1. NiFeS4 in P21/c: r²SCAN enthalpy of formation -0.46 eV per atom